{"compound": "AlEt3 adsorbed on Ir(111), with a quarter layer of O in fcc hollows (2×2)", "system": "coverage 0.98 per nm², intact", "method": "r2SCAN+rVV10", "remark": "at best metastable, as a reacted form is lower in r2SCAN+rVV10", "net charge of the adsorbed species by Bader partitioning [e]": 0.48, "work function change upon adsorption [eV]": -0.82}
{"compound": "GaMe3 adsorbed on TiN(111), with a full layer of O in the places of the next N", "system": "coverage 1.08 per nm², intact", "method": "r2SCAN+rVV10", "remark": "an idealized termination; at best metastable, as a reacted form is lower in r2SCAN+rVV10", "net charge of the adsorbed species by Bader partitioning [e]": 0.03, "work function change upon adsorption [eV]": 0.17}
{"compound": "CNH on Co/Si-terminated CoSi2(110)", "method": "rev-vdW-DF2", "net charge of the adsorbed species by Bader analysis [e]": -0.14, "work function change upon adsorption at one adsorbate per 1.21 nm² [eV]": -0.57, "ω_max of the adsorbate (harmonic) [cm^-1]": 3628}
{"compound": "BBr3 on the bare copper (111) surface", "system": "coverage 1.14 per nm², intact", "method": "r2SCAN+rVV10", "remark": "at best metastable, as a reacted form is lower in r2SCAN+rVV10", "net charge of the adsorbed species by Bader partitioning [e]": -0.60, "work function change upon adsorption [eV]": -0.20}
{"compound": "CHCHO adsorbed on Mo(111)", "method": "rev-vdW-DF2", "net charge of the adsorbed species by Bader analysis [e]": -1.03, "work function change upon adsorption at one adsorbate per 1.2 nm² [eV]": -0.08, "ω_max of the adsorbate (harmonic) [cm^-1]": 2951}
{"compound": "ZrCp(NMe2)3 adsorbed on θ-TaN(0001), with a full layer of NH in the places of the next N", "system": "coverage 1.12 per nm², intact", "method": "r2SCAN+rVV10", "remark": "an idealized termination", "net charge of the adsorbed species by Bader partitioning [e]": 0.01, "work function change upon adsorption [eV]": -0.01}
{"compound": "BCl3 + chlorinated monoclinic HfO2(-111) system with 2.3 terminal and 6.9 bridging Cl per nm²", "system": "coverage 0.76 per nm², intact", "method": "r2SCAN+rVV10", "net charge of the adsorbed species by Bader partitioning [e]": 0.00, "vacuum-level change caused by the adsorbate [eV]": -0.02}
{"compound": "surface-bound Ti(C2H4)Br3 on aluminum-terminated Al3Ti(110)", "method": "rev-vdW-DF2", "net charge of the adsorbed species by Bader analysis [e]": -2.21, "work function change upon adsorption at one adsorbate per 1.4 nm² [eV]": 0.16, "ω_max of the adsorbate (harmonic) [cm^-1]": 2992}
{"compound": "SiH3SiH adsorbate on the Si termination of TiSi(210) (axis convention b < c < a)", "method": "rev-vdW-DF2", "net charge of the adsorbed species by Bader analysis [e]": -0.69, "work function change upon adsorption at one adsorbate per 0.97 nm² [eV]": 0.28, "ω_max of the adsorbate (harmonic) [cm^-1]": 2064}
{"compound": "CH2C(C)CH/Ru(10-15)", "method": "rev-vdW-DF2", "net charge of the adsorbed species by Bader analysis [e]": -0.89, "work function change upon adsorption at one adsorbate per 1.35 nm² [eV]": -0.18, "ω_max of the adsorbate (harmonic) [cm^-1]": 3084}
{"compound": "CH3CHC adsorbed on Si-terminated C54-TiSi2(111)", "method": "rev-vdW-DF2", "net charge of the adsorbed species by Bader analysis [e]": -1.56, "work function change upon adsorption at one adsorbate per 1.36 nm² [eV]": -0.31, "ω_max of the adsorbate (harmonic) [cm^-1]": 3015}
{"compound": "PCl3 on the bare tungsten (110) surface", "system": "coverage 0.88 per nm², intact", "method": "r2SCAN+rVV10", "remark": "at best metastable, as a reacted form is lower in r2SCAN+rVV10", "net charge of the adsorbed species by Bader partitioning [e]": -0.72, "work function change upon adsorption [eV]": -0.18}